Q: What does r²SCAN give for GeSn4SeTe4 (I4mm, #107)?
A: The hole mass (harmonic mean over directions) is 0.086 m_e.

Task: estimate the LC-ωPBE result for Al4PAs3 (R3m).
Answer: calculated band gap 6.9 eV

Task: estimate the rVV10 result for Te2O2I7Br (P1, #1) (remark: without LO-TO splitting).
Answer: highest zone-center phonon 761 cm⁻¹

Task: estimate the r²SCAN result for ZrNbMo (I4mm).
Answer: density of states within about 0.2 eV of the Fermi level 1.151 states/eV per atom, mean Fermi velocity 3.388 10⁵ m/s, Drude plasma energy (mean over directions) 5.138 eV, Drude plasma energy (in the basal plane) 5.599 eV, Drude plasma energy (along c) 4.061 eV and resistivity times mean free path, ρλ (mean over directions) 8.226 10⁻¹⁶ Ω m²

Task: estimate the vdW-DF-cx result for Zn2InNO2 (Cmc21, #36).
Answer: formation energy -1.2 eV per atom

Task: estimate the PBEsol0 result for LiFeF6 (lithium iron fluoride) (R-3, #148).
Answer: lowest optical phonon at the zone centre (negative if imaginary) 84.78 cm⁻¹

Q: What does vdW-DF-cx+U give for Mg2VO3 (magnesium vanadium oxide) (C2/m, #12)?
A: The largest spin moment on one atom is 2.589 μB.

Q: What does PBEsol give for CsK2RbAu2P2 (Pm) (-2% biaxial strain in the (001) plane) (remark: without LO-TO splitting)?
A: The highest zone-center phonon is 316 cm⁻¹.

Task: estimate the r²SCAN result for YLuInF7 (yttrium lutetium indium fluoride) (Amm2, #38).
Answer: volume 17 Å³ per atom

Task: estimate the WC result for the Cu-Sn compound CuSn (P6/mmm, #191).
Answer: density of states within about 0.2 eV of the Fermi level 0.403 states/eV per atom

Q: What does MACE-MPA-0 (machine-learned potential) give for the Ba-Eu-Ca-Mg compound Ba2EuCaMg2 (I4/mmm, #139) (remark: not the ground state; without LO-TO splitting)?
A: The highest zone-center phonon is 153 cm⁻¹.

Task: estimate the HSE06 result for Na2LiTaS4 (sodium lithium tantalum sulfide) (P-42m, #111) (-1% uniaxial strain along [100]) (remark: without LO-TO splitting).
Answer: highest zone-center phonon 444 cm⁻¹

Task: estimate the r²SCAN result for Cu5In (C2/m) (+3% biaxial strain in the (001) plane).
Answer: lowest optical phonon at the zone centre (negative if imaginary) 65.83 cm⁻¹

Q: What does r²SCAN give for ZnIn2SnO6 (zinc indium tin oxide) (R3, #146) (+2.4% uniaxial strain along [0001], other dimensions held) (remark: without LO-TO splitting)?
A: The highest zone-center phonon is 619 cm⁻¹.

Task: estimate the PBEsol result for Zr2GeSi2 (C2/c).
Answer: elastic Debye temperature 386.2 K

Task: estimate the BEEF-vdW result for Li2RuIn (F-43m) (remark: without LO-TO splitting).
Answer: highest zone-center phonon 468 cm⁻¹